Calculated properties

Calculations on MgAgZn (Imma) with DFT (PBEsol) (remark: without LO-TO splitting) yield a highest optical phonon frequency at Γ of 275 cm^-1. Calculations on In2Ga2AsSb3 (Pmm2) (under biaxial strain of -2% in the (100) plane) with SevenNet-0 (machine-learned potential) yield a strain-induced change in total energy of 4.759 meV per atom and a mean in-plane stress (negative in compression) of -1.208 GPa. Calculations on Al4GeHfO10 (Amm2) (at p = 5 GPa) with PET-MAD-S 1.6 (machine-learned potential) (remark: without LO-TO splitting) yield a highest optical phonon frequency at Γ of 914 cm^-1. Calculations on Zr2N (I4_1/amd) (under biaxial strain of +3% in the (001) plane) with DFT (r2SCAN) yield a mean atomic volume of 17.0 Å³ per atom.